Calculated properties

α-Al$_2$O$_3$, C$_\text{Al}$–N$_\text{O}$ center, charge -1, spin 1/2, about C1 symmetry, nucleus: Al with 6 O at 1.75 to 2.12 Å, 3.15 Å from the atom with the most spin by PBEsol on HSE06 geometries (remark: this charge is never the stable one; the isotropic part lacks core polarization) => isotropic ²⁷Al hyperfine coupling a 24.7 MHz, axial ²⁷Al hyperfine coupling b (A∥ = a + 2b) 1.54 MHz
wurtzite AlN, O$_\text{N}$, charge 0, spin 1/2, about Cs symmetry, nucleus: Al with 4 N at 1.89 to 1.92 Å, 2.95 Å from the atom with the most spin by r2SCAN on HSE06 geometries (remark: this charge is never the stable one; the isotropic part lacks core polarization) => isotropic ²⁷Al hyperfine coupling a -10.6 MHz, axial ²⁷Al hyperfine coupling b (A∥ = a + 2b) 3.01 MHz